First-principles data

DD-RSH-CAM predicts that Pd_{Zr} in zirconium oxide (ZrO2) (P4_2/nmc, tetragonal) has a d_min(Pd–O), q = +6 of 1.90 Å, an off-center distance of the Pd dopant, charge state +6 of 0.80 Å, a d_min(Pd–O), q = +2 of 1.91 Å, an off-center distance of the Pd dopant, charge state +2 of 0.30 Å, a d_min(Pd–O), q = 0 of 1.96 Å and an off-center distance of the Pd dopant, charge state 0 of 0.43 Å.
DD-RSH-CAM gives Pd_{i} in alpha-quartz SiO2 a d_min(Pd–O), q = +2 of 2.11 Å, a d_min(Pd–O), q = +1 of 2.13 Å, a d_min(Pd–O), q = 0 of 2.34 Å, a d_min(Pd–Si), q = -1 of 2.23 Å and a d_min(Pd–Si), q = -2 of 2.24 Å.
r2SCAN meta-GGA gives Pd_{In} in c-In2O3 (substitutional site 8a, coordination number 6 with O ligands, mean bond length at the site 2.18 Å) a d_min(Pd–O), q = +1 of 2.03 Å, an off-center distance of the Pd dopant, charge state +1 of 0.00 Å, a d_min(Pd–O), q = 0 of 2.06 Å and an off-center distance of the Pd dopant, charge state 0 of 0.00 Å.
r2SCAN meta-GGA predicts that Pd_{Al} in corundum (Al2O3) has a d_min(Pd–O), q = -2 of 2.07 Å, an off-center distance of the Pd dopant, charge state -2 of 0.29 Å, a d_min(Pd–O), q = -3 of 2.08 Å and an off-center distance of the Pd dopant, charge state -3 of 0.95 Å.
r2SCAN meta-GGA gives Pd_{i} in anatase (TiO2) a d_min(Pd–O), q = +4 of 1.96 Å, a d_min(Pd–O), q = +1 of 2.12 Å and a d_min(Pd–O), q = 0 of 2.08 Å.